Computed values

Calculations on hafnium cobalt germanide (HfCo2Ge2) [I4/mmm, #139] with r²SCAN yield a net magnetic moment μ of 0.00 Bohr magnetons per atom.
With r²SCAN, we obtain for Ba2CuO2Br [R-3m, #166] a net magnetic moment μ of 0.00 Bohr magnetons per atom.
With r2SCAN+rVV10, we obtain for the Li-Mg-Pd-Sn compound LiMgPdSn [F-43m, #216] a net magnetic moment μ of 0.00 Bohr magnetons per atom.
Calculations on Hf4Hg2CN2 [P-3m1, #164] with r2SCAN+rVV10 yield a net magnetic moment μ of 0.00 Bohr magnetons per atom.
With r2SCAN+rVV10, we obtain for the Ta-Mo-In compound Ta7Mo2In [P4/nmm, #129] a net magnetic moment μ of 0.00 Bohr magnetons per atom.
With r²SCAN, we obtain for calcium tin oxide (Ca2SnO4) [Pbam, #55] a net magnetic moment μ of 0.00 Bohr magnetons per atom.
Calculations on strontium beryllium oxide (SrBe3O4) [P-62c, #190] with r²SCAN yield a net magnetic moment μ of 0.00 Bohr magnetons per atom.
Calculations on radium cerium oxide (Ra2CeO4) [Pbam, #55] with r²SCAN yield a net magnetic moment μ of 0.00 Bohr magnetons per atom.
With r²SCAN, we obtain for CaTm4Pd2Pb [I4/mcm] (remark: 4f moments left out) a net magnetic moment μ of 0.00 Bohr magnetons per atom.
With r2SCAN+rVV10, we obtain for cesium copper silicide (CsCu2Si) [P63/mmc, #194] a net magnetic moment μ of 0.00 Bohr magnetons per atom.
With r2SCAN+rVV10, we obtain for strontium ruthenium phosphide (SrRuP) [P4/nmm, #129] a net magnetic moment μ of 0.00 Bohr magnetons per atom.
Calculations on nickel bismuth arsenide (Ni5Bi2As4) [P-3m1, #164] with r²SCAN yield a net magnetic moment μ of 0.00 Bohr magnetons per atom.
With r²SCAN, we obtain for tantalum molybdenum sulfide (TaMo3S6) [Pm, #6] a net magnetic moment μ of 0.00 Bohr magnetons per atom.
With r²SCAN, we obtain for NpAsTe [P21/m, #11] a net magnetic moment μ of 0.00 Bohr magnetons per atom.
Calculations on CrRhSb [Pnma] with r²SCAN yield a net magnetic moment μ of 0.00 Bohr magnetons per atom.
With HSE06+D3, we obtain for BiInP2S6 [P21] a net magnetic moment μ of 0.00 Bohr magnetons per atom.
Calculations on CaSnS3 [R-3] with GGA-PBEsol yield a net magnetic moment μ of 0.00 Bohr magnetons per atom.
Calculations on praseodymium rhodium germanide (PrRhGe3) [I4mm, #107] with r²SCAN (remark: 4f moments left out) yield a net magnetic moment μ of 0.00 Bohr magnetons per atom.
Calculations on polydymite (Ni3S4) with GGA-PBE yield a net magnetic moment μ of 0.00 Bohr magnetons per atom.
With r2SCAN+rVV10, we obtain for potassium copper telluride (KCuTe) [P-6m2, #187] a net magnetic moment μ of 0.00 Bohr magnetons per atom.
With r2SCAN+rVV10, we obtain for Li2HfPtSb2 [P-4m2] a net magnetic moment μ of 0.00 Bohr magnetons per atom.
Calculations on Ta5Si2Sb [I4/mcm, #140] with r2SCAN+rVV10 yield a net magnetic moment μ of 0.00 Bohr magnetons per atom.
Calculations on Cs3Bi2Cl9 [P-3m1] with r2SCAN+rVV10 yield a net magnetic moment μ of 0.00 Bohr magnetons per atom.
Calculations on magnesium beryllium selenide (MgBeSe2) [I-42d, #122] with r2SCAN+rVV10 yield a net magnetic moment μ of 0.00 Bohr magnetons per atom.